1. amorphous InGaZnO4 of low density (5.24 g/cm³), O atom (bonded to 1 In, 1 Ga and 1 Zn at 1.85 to 2.16 Å), defect-free, quenched sample 7: HSE06 on r2SCAN geometries (remark: such values missed their lab check; a learned potential made the glass) ¹⁷O quadrupole coupling C_Q (eQV_zz/h) 5.29 MHz